monoclinic C₂H₈Cl₃MnN (space group P2₁/c) was studied in r2SCAN+rVV10 shifted to the HSE06 gap, where its static index of refraction (electronic only) equals 1.64, its optical dielectric constant equals 2.69, its refractive index at 589 nm equals 1.66, its birefringence Δn at long wavelengths equals 0.036, its double refraction for 589 nm light equals 0.039 and its Abbe's number equals 55.
Within r2SCAN+rVV10 shifted to the HSE06 gap, Tl2ZnSiSe4 (space group I-42m) is found to have a static index of refraction (electronic only) of 2.89, an optical dielectric constant of 8.35, a refractive index at 589 nm of 3.40, a birefringence Δn at long wavelengths of 0.149, a double refraction for 589 nm light of 0.112 and an E_onset (direct absorption, α = 1/μm) of 1.89 eV.
Within r2SCAN+rVV10 shifted to the HSE06 gap, tetragonal ReCs₂Br₅Cl (space group I4mm) is found to have a static index of refraction (electronic only) of 1.94, an optical dielectric constant of 3.78, a refractive index at 589 nm of 2.02, a birefringence Δn at long wavelengths of 0.041, a double refraction for 589 nm light of 0.058 and an Abbe's number of 14.
rhombohedral PdLi₈O₆ (space group R3̄) was studied in r2SCAN shifted to the HSE06 gap, where its static index of refraction (electronic only) equals 2.02, its optical dielectric constant equals 4.07, its refractive index at 589 nm equals 2.11, its birefringence Δn at long wavelengths equals 0.044, its double refraction for 589 nm light equals 0.055 and its Abbe's number equals 15.
Within r2SCAN+rVV10 shifted to the HSE06 gap, monoclinic Ag(C₈H₆ON₄S)(PF₆) (space group Cm) is found to have a static index of refraction (electronic only) of 1.78, an optical dielectric constant of 3.18, a refractive index at 589 nm of 1.85, a birefringence Δn at long wavelengths of 0.153, a double refraction for 589 nm light of 0.202 and an E_onset (direct absorption, α = 1/μm) of 2.70 eV.
monoclinic TiMnO₄ (space group P2₁/c) was studied in r2SCAN+U shifted to the HSE06 gap, where its static index of refraction (electronic only) equals 2.62, its optical dielectric constant equals 6.84, its refractive index at 589 nm equals 2.82, its birefringence Δn at long wavelengths equals 0.159, its double refraction for 589 nm light equals 0.165 and its E_onset (direct absorption, α = 1/μm) equals 2.93 eV.
Within r2SCAN+rVV10 shifted to the HSE06 gap, triclinic C₁₆H₂₀Mo₆N₆NiO₂₂ (space group P1̄) is found to have a static index of refraction (electronic only) of 2.01, an optical dielectric constant of 4.06, a refractive index at 589 nm of 2.09, a birefringence Δn at long wavelengths of 0.272, a double refraction for 589 nm light of 0.314 and an Abbe's number of 18.
cubic U₂La₂O₇ (space group Fd3̄m) was studied in r2SCAN+U shifted to the HSE06 gap, where its static index of refraction (electronic only) equals 2.21, its optical dielectric constant equals 4.90, its refractive index at 589 nm equals 2.00, its E_onset (direct absorption, α = 1/μm) equals 1.04 eV, its theoretical absorption onset relative to the band gap equals 0.11 eV and its E_onset (direct absorption, α = 10/μm) equals 5.25 eV.
orthorhombic LaS₂ was studied in r2SCAN shifted to the HSE06 gap, where its static index of refraction (electronic only) equals 2.70, its optical dielectric constant equals 7.27, its refractive index at 589 nm equals 2.93, its birefringence Δn at long wavelengths equals 0.239, its double refraction for 589 nm light equals 0.372 and its E_onset (direct absorption, α = 1/μm) equals 2.81 eV.
monoclinic PuCs₂O₂Br₄ (space group P2₁/c) was studied in r2SCAN+rVV10 shifted to the HSE06 gap, where its static index of refraction (electronic only) equals 1.85, its optical dielectric constant equals 3.42, its refractive index at 589 nm equals 2.01, its birefringence Δn at long wavelengths equals 0.052, its double refraction for 589 nm light equals 0.167 and its E_onset (direct absorption, α = 1/μm) equals 2.22 eV.
Within r2SCAN shifted to the HSE06 gap, Ag2PdF8 (space group C2/m) is found to have a static index of refraction (electronic only) of 2.12, an optical dielectric constant of 4.51, a refractive index at 589 nm of 2.45, a birefringence Δn at long wavelengths of 0.194, a double refraction for 589 nm light of 0.249 and an E_onset (direct absorption, α = 1/μm) of 2.43 eV.
rhombohedral DyKS₂ (space group R3̄m) was studied in r2SCAN+rVV10 shifted to the HSE06 gap, where its static index of refraction (electronic only) equals 2.15, its optical dielectric constant equals 4.63, its refractive index at 589 nm equals 2.25, its birefringence Δn at long wavelengths equals 0.101, its double refraction for 589 nm light equals 0.127 and its Abbe's number equals 16.
trigonal Ti₂Al₂BaO₈ (space group P3̄) was studied in r2SCAN shifted to the HSE06 gap, where its static index of refraction (electronic only) equals 1.70, its optical dielectric constant equals 2.90, its refractive index at 589 nm equals 1.73, its birefringence Δn at long wavelengths equals 0.035, its double refraction for 589 nm light equals 0.038 and its Abbe's number equals 42.
Within r2SCAN shifted to the HSE06 gap, cubic NdK₂IO₆ (space group Fm3̄m) (remark: 4f levels left out) is found to have a static index of refraction (electronic only) of 1.81, an optical dielectric constant of 3.28, a refractive index at 589 nm of 1.84, an Abbe's number of 44, an E_onset (direct absorption, α = 1/μm) of 5.28 eV and a theoretical absorption onset relative to the band gap of 1.05 eV.
rhombohedral YLiSeS (space group R3m) was studied in r2SCAN shifted to the HSE06 gap, where its static index of refraction (electronic only) equals 2.38, its optical dielectric constant equals 5.65, its refractive index at 589 nm equals 2.51, its birefringence Δn at long wavelengths equals 0.092, its double refraction for 589 nm light equals 0.120 and its Abbe's number equals 13.
Within r2SCAN+rVV10 shifted to the HSE06 gap, monoclinic PbCPH₆Br₃ (space group Pm) is found to have a static index of refraction (electronic only) of 2.09, an optical dielectric constant of 4.37, a refractive index at 589 nm of 2.26, a birefringence Δn at long wavelengths of 0.075, a double refraction for 589 nm light of 0.091 and an E_onset (direct absorption, α = 1/μm) of 2.55 eV.